First-principles data

| Compound | System | Theory | Carbon-13 contact hyperfine coupling [MHz] | Dipolar part of the ¹³C hyperfine interaction, (A∥ − A_iso)/2 [MHz] | net unpaired spin inside the atomic Voronoi polyhedron [electrons] |
|---|---|---|---|---|---|
| 4H-silicon carbide | N replacing C neighboring a N interstitial (N(C)–N(i)), 4H polytype, charge +1, spin 1/2, on the quasi-cubic site of C, about Cs symmetry, nucleus: C with 1 N at 1.38 Å and 2 Si at 1.80 Å, with the most spin | PBEsol on HSE06 geometries | 45.8 | 56.7 | 0.588 |